Within r2SCAN+rVV10, AgGa2Te3I [Cm] is found to have a magnetic moment per atom of 0.00 μB/atom.
Within r2SCAN, chalcopyrite GaCuS<sub>2</sub> is found to have a magnetic moment per atom of 0.00 μB/atom.
inverse Heusler Mn2CoSi [F-43m] was studied in r2SCAN, where its magnetic moment per atom equals 0.75 μB/atom.
Br$_6$K$_2$Ti [Fm$\bar{3}$m] was studied in r2SCAN+rVV10, where its magnetic moment per atom equals 0.00 μB/atom.